DFT results

- H interstitial in low-density amorphous InGaZnO₄ (4.75 g/cm³), 168-atom supercell, sample 2: HSE06 (relaxed in HSE06) + transition-state theory with r²SCAN prefactors (remark: a learned potential made the glass; the activation energy is too high, to judge by measurements) trap-limited defect diffusivity at 100 °C as log10(D in cm²/s), E_F at the CBM, trapping in charge state -1 -23.3